DFT (PBEsol) run on Ge1 Mg1 Na2 S4 (I-42m) finished: heat of formation = -0.99 eV atom⁻¹
DFT (r2SCAN) run on Cs1 In1 Se2 (C2/c) finished: heat of formation = -1.12 eV atom⁻¹
hybrid DFT (HSE06) run on Ag1 Au1 Ni1 Sn1 (P3m1) finished: heat of formation = 0.14 eV atom⁻¹
DFT (PBEsol) run on C1 Hf6 O2 (P-31m) finished: heat of formation = -1.42 eV atom⁻¹
DFT (PBEsol) run on Rh3Ni3Ru2Al8 (P4/mmm), P4/mmm order with 67% unlike pairs finished: heat of formation = -0.83 eV atom⁻¹
vdW-DF2 run on Cu2 Ir1 Ni2 (Imm2) (remark: doubtful: it includes the strain energy of another functional's geometry) finished: heat of formation = 0.16 eV atom⁻¹
DFT (LDA) run on Hf1 S2 Se2 V1 (P-3m1) finished: heat of formation = -1.17 eV atom⁻¹
optB88-vdW run on Al4 Co1 Ni2 Pt1 (I4mm) (remark: doubtful: it includes the strain energy of another functional's geometry) finished: heat of formation = -0.71 eV atom⁻¹